* product complex of the gas-phase ligand exchange Ir(CH2CHCH2)(CO)3 + SiH3N(CH3)2 → Ir(N(CH3)2)(CO)3 + SiH3CH2CHCH2, in the singlet electronic state: ωB97X-D3(BJ) Ir-C internuclear distance for the bond broken in going from reactants to products 2.16 angstrom, Ir-C Mayer bond order (bond broken by the reaction) 1.25, Si-N internuclear distance for the bond broken in going from reactants to products 2.62 angstrom, Si-N Mayer bond order (bond broken by the reaction) 0.12, d(Ir–N) for the bond formed by the reaction 2.09 angstrom, Mayer bond order of the Ir–N bond formed in the reaction 0.55